DFT results

- an As vacancy with added 2 F near the interface of Al2O3 on Ga-terminated GaAs(001), 1.7 Å into the GaAs from interface 1, the upper cation-terminated (001) face of GaAs against Al2O3: r²SCAN (remark: one site in one model; the same calculation in HSE06 missed its lab check) transition level above valence band of GaAs (+1/-1) 0.56 eV